With DFT (r2SCAN), we obtain for Y,Ce-codoped polar orthorhombic (Pca2_1) Hf₀.₅Zr₀.₅O₂ with Y on 6.25% and Ce on 3.12% of the cation sites and compensating vacancies on 1.56% of the O sites (stress-free, single Zr₁₅Hf₁₄Y₂CeO₆₃ special quasirandom structure, collective polarization reversal through the nonpolar tetragonal intermediate) (remark: the same calculation in r2SCAN+rVV10 missed its lab check; real films switch at far lower fields) an ideal coercive field from the steepest point of the switching energy profile, forward of 10.0 MV/cm and a backward intrinsic coercive field (maximum-slope estimate from the switching path) of 7.4 MV/cm. Calculations on polar orthorhombic Hf₀.₅Zr₀.₅O₂ with both Si substitution (6.25% of cation sites) and uncompensated O-site vacancies (3.12% of O sites) (stress-free boundary conditions, one quasirandom Hf₁₅Zr₁₅Si₂O₆₂ simulation cell, whole-cell polarization switching that swaps polar and spacer layers) with DFT (LDA) (remark: the same calculation in r2SCAN+rVV10 missed its lab check; the polar phase is strongly distorted; real films switch at far lower fields) yield an ideal coercive field from the steepest point of the switching energy profile, forward of 7.2 MV/cm and a backward intrinsic coercive field (maximum-slope estimate from the switching path) of 5.5 MV/cm. Calculations on Hf₀.₅Zr₀.₅O₂:Ga (Pca2₁, 6.25% cation-site substitution, 1.56% of O sites vacant for charge balance) ((111)-oriented film at 0% epitaxial strain, biaxial, one Hf₁₅Zr₁₅Ga₂O₆₃ special quasirandom structure, uniform switching in which polar layers become spacers and vice versa) with DFT (r2SCAN) (remark: the same calculation in r2SCAN+rVV10 missed its lab check; real films switch at far lower fields) yield an ideal coercive field from the steepest point of the switching energy profile, forward of 8.8 MV/cm and a backward intrinsic coercive field (maximum-slope estimate from the switching path) of 6.3 MV/cm. With DFT (LDA), we obtain for polar orthorhombic (Pca21) HfO2 with La on 12.5% of the cation sites and Mo on 6.25% of the cation sites (stress-free, one quasi-random Hf26La4Mo2O64 cell, uniform polarization reversal with the polar and spacer layers swapping roles) (remark: the same calculation in r2SCAN+rVV10 missed its lab check; real films switch at far lower fields) an ideal coercive field from the steepest point of the switching energy profile, forward of 9.1 MV/cm and a backward intrinsic coercive field (maximum-slope estimate from the switching path) of 4.8 MV/cm.